Calculated properties

crystal; space group; theory; heat of formation [eV per atom]
Fr₂PuF₆; P3̄m1; r2SCAN+U; -3.51
MgInVO₄; C2/m; r2SCAN+U; -2.42
Ir₂AuZn₃; Cmmm; r²SCAN; -0.24
RbBa₄Sb₃O; I4/mcm; r2SCAN+rVV10; -1.57
Sc₅CoIn₄; P4/mmm; r²SCAN; -0.52
Pd₂GaAl₈; C2/m; r²SCAN; -0.31
AuSn₃As; C2/m; r2SCAN+rVV10; -0.04
CsLiMoBr6; C2; r2SCAN+U+rVV10; -1.19
MgPt₂Zn₃Si₂; P3m1; r²SCAN; -0.45
Ba₂Zn₂Bi₃; Cmcm; r2SCAN+rVV10; -0.63
C₁₃H₁₆N₂O₉; P2₁; r2SCAN+rVV10; -0.52
Zr₂VPd; P4/mmm; r²SCAN; -0.35
Sc6IrPt5; Cmmm; r²SCAN; -1.26
AcFe₂PaO₈; I4̄m2; r2SCAN+U; -2.55
CoC₆O₂N₆H₈; C2/m; r2SCAN+rVV10; -0.12
AgAuZnAl; F4̄3m; r²SCAN; -0.17
CeRhGe₃; I4mm; r²SCAN; -0.76
PbAc2CoO6; P21/c; r2SCAN+U; -2.50
SrNiZn; C2/m; r²SCAN; -0.14
Y₂Al; Pnma; r²SCAN; -0.34
La₂Ni₃IrGe₄; P4mm; r²SCAN; -0.72
Ac₂SeO₆; Fm3̄m; r²SCAN; -2.54
Ti₂NbAuN; P4/mmm; r²SCAN; -0.95
BaFeI₄; I4₁22; r2SCAN+U+rVV10; -1.18